When K5InO2S in P4/mmm is calculated with SevenNet-l3i5 (machine-learned potential), the atomic volume is 29.3 Å³/atom.
We ran PBEsol on HfNb₅ in Cmmm, #65 (at 7.5 GPa) and found that its atomic volume is 17.3 Å³/atom.
When Y₃Fe₂Hg in P4/mmm, #123 is calculated with PBEsol (remark: not the ground state), the atomic volume is 20.6 Å³/atom.
When VNi in P2/m, #10 is calculated with SevenNet-l3i5 (machine-learned potential), the atomic volume is 11.8 Å³/atom.